Computed values

| crystal | symmetry | functional | average vacancy-set energy with RPA correction [eV] |
|---|---|---|---|
| BaAu5 | #191 | r²SCAN with the RPA's correction | 0.80 |
| L12 Hf3Al | - | r²SCAN with the RPA's correction | 2.29 |